Calculated properties

MACE-MPA-0 (machine-learned potential) predicts that the (10-10) surface plane of hafnium zirconium carbide Hf2ZrC3 (P-3m1, no. 164) (film 11.3 angstroms in thickness) has a surface formation energy of 3.60 J/m².
rigid-ion Morse (force field) predicts that the strontium calcium oxide Sr3Ca2O5 (C2/m, no. 12) has a lowest q = 0 optical phonon frequency ν_opt (minus sign if imaginary) of 103.0 cm-1.
HSE06 predicts that a 2D slab of vanadium tin sulfide VSnS4 (P2/m, no. 10) (1L) has a largest local spin magnetic moment μ_spin of 1.160 μ_B.
LDA predicts that a 2D slab of MoSTe (R3m, no. 160) (N = 2 layers) (remark: doubtful) has a WF of 3.55 eV.